DFT results

According to PBE, neutral C_N in Hf2Ti2C3N (R3m) (32 atoms per supercell) has a density of states within about 0.4 eV of the Fermi level of 0.176 states/eV per atom.
According to PBE, NbMoCN (P6_3mc) has a lattice constant a of 2.927 Å, a lattice constant c of 11.54 Å, a density of 8.334 g/cm³, a mean distance to the nearest neighbour of 2.193 Å and a shortest distance between two atoms of 2.159 Å.
According to LDA, neutral V_Ga (site 2 of 4) in InGa2As3 (P1) (24 atoms per supercell) has a mean outward shift of the defect site's first shell of neighbours of -0.269 Å and a largest shift of a host atom of 0.373 Å.
At the MACE-MPA-0 (machine-learned potential) level, Sn2Si3Ge5C10 (C2) shows a shear modulus (Hill average) of 102.2 GPa, a Young's modulus (Hill average) of 256.5 GPa, a highest zone-centre vibration of the computed cell of 726.5 cm⁻¹, an energy of mixing from SnSi4C5 and SnGe4C5 in the I-4m2 structure of 18.79 meV/atom, a Poisson's ratio (Hill average) of 0.255 and a Vickers hardness (empirical estimate) of 15.43 GPa.
At the HSE06 level, neutral V_In in a sheet of indium monosulfide (36 atoms per supercell) shows a calculated widest gap near the Fermi level of 2.052 eV, a calculated gap between filled and empty levels of 0.188 eV and a largest spin moment on one atom of 0.052 μB.
According to LDA, neutral V_N in Nb2CN (R-3m) (28-atom supercell, referenced to the pure elements) (remark: doubtful: it includes the strain energy of another functional's geometry) has a defect formation energy of 2.48 eV.
At the PBEsol level, neutral V_Ti (site 1 of 3) in Ti3AlO6 (R3) (40 atoms per supercell) shows a density of states within about 0.4 eV of the Fermi level of 0.500 states/eV per atom.
At the r2SCAN level, neutral W_Ir in NbWIr2O8 (Cmmm) (24-atom supercell, referenced to the pure elements) (remark: doubtful: it includes the strain energy of another functional's geometry) shows a defect formation energy of -2.35 eV.